hexagonal-diamond Ge(11-20), 10.0 Å film, hydrogen-capped by DFT-LDA (remark: doubtful: it includes the strain energy of another functional's geometry) → E_surf with the bulk solid and H2 molecules as reference states 0.191 J m-2